Si (silicon), C–H defect pair (C_{i}–H_{i}), charge -1, C1 symmetry, local vibrational mode: the 2nd highest of 6, a bend or wag of H across its bond to C / PBEsol at r2SCAN's lattice / ω_harm (64-site cell, 1 k-point) 1013 cm-1
SiO2(101) (α-cristobalite, 4.9 single silanols/nm²), band of the Hf-O stretch of OH bonded to Hf (the 3rd highest in wavenumber of 3 such; 2 modes per cell) at the reacting site before the step Hf-O-H* + SiCl4 → Hf-O-SiCl3* + HCl (earlier: HfCl4 binds at O-H and loses Cl as HCl, then H2O replaces the grafted group's Cl with OH, releasing HCl (three times)), A_cell = 1.6 nm² / r2SCAN+rVV10 (remark: such values missed their lab check in r2SCAN+rVV10) / harmonic band position averaged over modes with intensities as weights 546 cm-1 / ω_harm (D in place of H) 496 cm-1